WNb$_{2}$TaO$_{8}$(010) surface in #35, 10.5 Å thick by SevenNet-0 (machine-learned potential) → surface energy 0.91 J/m²
Mo$_{2}$WSi$_{6}$(001) surface in #21, 6.5 Å thick by PET-OMAD-S (machine-learned potential) → surface energy 1.96 J/m²